Computed values

With HISS, we obtain for intermetallic CrAl₄ in I4/m, No. 87 a net spin moment of 0.1 μ_B/atom.
With r2SCAN meta-GGA, we obtain for CuAuB₂S₄ in P1, No. 1 an average distance d_avg from Au to the 5 nearest atoms of 2.428 angstrom.
With DFT (PBEsol), we obtain for intermetallic Ca₂Cu₂Sn in C2/c, No. 15 a density of states within about 0.2 eV of the Fermi energy of 0.344 states/eV per atom.
With DFT (PBEsol), we obtain for the neutral Ta vacancy (VTa) (site 3 of 7) in intermetallic Ta₁₃W₃ in Amm2, No. 38 (32-site supercell, μ_Ta at the Ta-rich limit) a defect formation energy of 3.6 eV.
With r2SCAN meta-GGA, we obtain for the (100) face of intermetallic Zr₂PdAl₂ in P4/mbm, No. 127 (9.7 Å slab) a work function Φ of 3.5 eV.
Calculations on a neutral Ga interstitial (Gaᵢ) in intermetallic MgGa₁₂ in Im3̄, No. 204 (26-atom supercell) with HSE06 hybrid DFT yield a density of states within about 0.4 eV of the Fermi energy of 0.325 states/eV per atom.
With r2SCAN+rVV10, we obtain for Mo replacing S (MoS) (site 8 of 8) in AsS₂ in P2₁, No. 4 (1 of 16 replaced) a unit cell dimension a of 6.968 angstrom, a cell parameter along the b axis of 10.27 angstrom, a length of lattice vector c of 7.812 angstrom, a mean nearest-neighbor distance dNN of the dopant site of 2.075 angstrom and a volume change per atom of -1.271 %.
Calculations on I replacing Se (ISe) (6-fold site) in strontium calcium manganese selenide (SrCaMnSe₃) in Cmcm, No. 63 (1 of 18 replaced) with r2SCAN meta-GGA (remark: not the ground state) yield a unit cell dimension a of 4.201 angstrom, a cell parameter along the b axis of 13.89 angstrom, a length of lattice vector c of 11.24 angstrom, a ⟨dNN⟩ (dopant site, 2-fold coordination) of 2.873 angstrom and a volume change per atom of 1.679 %.
Calculations on Si replacing As (SiAs) in In₃Ga₂P₄As in I4̄m2, No. 119 (1 of 5 replaced) with mTASK (remark: doubtful) yield a total spin magnetic moment of the cell of 0.500 μB and a largest local spin magnetic moment μ_spin of 0.071 μB.
With HSE06 hybrid DFT, we obtain for Sb substituting for Sn in LaPtSn in P31m (1 in 9) a substitution energy E_sub of 0.2 eV.
With r2SCAN meta-GGA, we obtain for the (001) face of calcium platinum germanide (CaPtGe) in P2₁/c, No. 14 (3.5 Å slab) a density of states within about 0.2 eV of the Fermi energy of 0.311 states/eV per atom.
With HSE06 hybrid DFT, we obtain for Ta replacing Hf (TaHf) in intermetallic Be₁₇Hf₂ in R3̄m, No. 166 (1 of 4 replaced) a substitution energy E_sub of 0.4 eV.
Calculations on Cd replacing Au (CdAu) in sodium gold oxide (Na₃AuO₂) in P4₂/mnm, No. 136 (1 of 8 replaced) with HSE06 hybrid DFT yield a computed largest gap near EF of 1.600 eV, a computed E_LUMO − E_HOMO of 1.075 eV, a total spin magnetic moment of the cell of 1 μB and a largest local spin magnetic moment μ_spin of 0.138 μB.
With PET-OMat-S (machine-learned potential), we obtain for Nb replacing Zr (NbZr) in intermetallic Zr₂IrCo in P4/mmm, No. 123 (1 of 16 replaced) (remark: not the ground state) a substitution energy E_sub of 1.0 eV.
Calculations on a neutral Cu-on-Pt antisite defect (CuPt) in intermetallic Pt₂NiCu₅ in Pbam, No. 55 (vs. pure elements, 32 atoms/cell) with SOGGA (remark: doubtful: it includes the strain energy of another functional's geometry) yield a defect formation energy of 0.5 eV.
With DFT (PBEsol), we obtain for P replacing As (PAs) (site 4 of 4) in indium gallium arsenide (In₃GaAs₄) in Pm, No. 6 (1 of 16 replaced) a substitution energy E_sub of 0.0 eV.
Calculations on the (112̄0) face of zirconium tantalum aluminum carbide (Zr₃Ta₂AlC₂) in P3m1, No. 156 (7.9 Å slab) with r2SCAN+SOC yield a density of states within about 0.2 eV of the Fermi energy of 0.660 states/eV per atom.
With WC, we obtain for Fe replacing Zn (FeZn) (site 2 of 2) in calcium zinc oxide (CaZn₂O₃) in P3m1, No. 156 (1 of 8 replaced) (remark: doubtful: the moment doesn't fit the electron count, so bands are partly filled on this k-mesh) a total spin magnetic moment of the cell of 4.376 μB and a largest local spin magnetic moment μ_spin of 3.302 μB.
Calculations on the neutral Al vacancy (VAl) in AlB₄P₃As₂ in R3m, No. 160 (70-atom supercell) with r2SCAN meta-GGA yield a computed E_LUMO − E_HOMO of 0.000 eV.
With rVV10, we obtain for Zn replacing Bi (ZnBi) in tetradymite-type Bi₂Se₂Te (1 of 14 replaced) a substitution energy E_sub of 0.4 eV.
With DFT (PBEsol), we obtain for rubidium cadmium indium chloride (RbCdInCl₆) in P312, No. 149 a CBM effective mass of 0.61 mₑ.
Calculations on NbSeSI₂ in P1̄, No. 2 with optB88-vdW yield a harmonic mean of the directional hole effective masses of 1.452 mₑ.
With r2SCAN meta-GGA, we obtain for Te substituting for Sb (site 5 of 6) in Ga5AlSb6 in Pm (1 in 12) (remark: doubtful) a substitution energy E_sub of 0.4 eV.
With r2SCAN meta-GGA, we obtain for the (11-20) surface of YScCu2Ga2 in P-3m1 (6.4 Å film) a density of states within about 0.2 eV of the Fermi energy of 0.811 states/eV per atom.
With DFT (PBEsol), we obtain for intermetallic Ni₂CuIn₂ in P3̄m1, No. 164 a lowest zone-centre optic mode frequency (negative when imaginary) of 106.5 cm-1.
With SevenNet-l3i5 (machine-learned potential), we obtain for a neutral Si-on-Ga antisite in Y2GaSi2 in P4/mbm (30-atom cell, from the pure elements) a defect formation energy of 0.5 eV.
With r2SCAN meta-GGA, we obtain for the (100) face of magnesium mercury selenide (MgHg₄Se₅) in I4̄m2, No. 119 (4.3 Å slab) a surface energy per unit area of 0.2 J m-2.
Calculations on scandium lead zirconium oxide (Sc₂PbZrO₆) in Pmn2₁, No. 31 with PBE0 yield a computed largest gap near EF of 4.995 eV and a computed E_LUMO − E_HOMO of 4.995 eV.
With SCAN+rVV10, we obtain for the (10-11) surface of Sr3Bi2 in R-3c (10.4 Å film) (remark: doubtful: it includes the strain energy of another functional's geometry) a surface energy per unit area of 0.6 J m-2.
Calculations on a neutral N interstitial (Nᵢ) in intermetallic Ag₇Cu in Fm3̄m, No. 225 (vs. pure elements, 32 atoms/cell) with r2SCAN meta-GGA (remark: doubtful) yield a defect formation energy of 2.8 eV.
With HSE06 hybrid DFT, we obtain for P replacing Al (PAl) in cubic double perovskite strontium aluminum niobate (1 of 4 replaced) a computed largest gap near EF of 3.433 eV, a computed E_LUMO − E_HOMO of 0.000 eV, a total spin magnetic moment of the cell of 2 μB and a largest local spin magnetic moment μ_spin of 0.522 μB.
With MACE-MPA-0 (machine-learned potential), we obtain for the (110) surface of LiMgN in F-43m (3.5 Å film) a surface energy per unit area of 1.1 J m-2.